formula & space group & method & remark & result \\
\hline
Mo2RuNi & Pmmm & DFT (PBEsol) & - & intrinsic resistivity at 300 K 18.3 μΩ·cm \\
Hf$_2$Zr$_2$TiCrN$_6$ & C2 & DFT (PBEsol) & not the ground state & mean atomic volume 10.8 Å3/atom \\
KMg$_4$SbBi$_2$ & P4/mmm & r2SCAN meta-GGA & - & wavenumber of the lowest-lying optical phonon at the Brillouin zone centre (negative if imaginary) 42.84 cm^-1 \\
InLa2 & I4/mmm & r2SCAN meta-GGA & - & basal-plane ρλ 11.57 10⁻¹⁶ Ω m²; c-axis resistivity scaling figure of merit (ρ$_{0λ}$) 15.80 10⁻¹⁶ Ω m² \\